DFT results

Compound	Space group	Theory	Result
monoclinic Al2GaP2Sb	Cm	HSE06@PBE	theoretical smallest direct gap 1.400 eV
tetragonal Ta3Ru2Al intermetallic	P4/mmm	r²SCAN	resistivity times mean free path, ρλ (in the basal plane) 10.56 10⁻¹⁶ Ω m²; resistivity times mean free path, ρλ (along c) 52.84 10⁻¹⁶ Ω m²; Poisson's ratio (Hill average) 0.304; longitudinal speed of sound in a polycrystal 4.961 km/s; transverse speed of sound in a polycrystal 2.633 km/s; elastic Debye temperature 346.0 K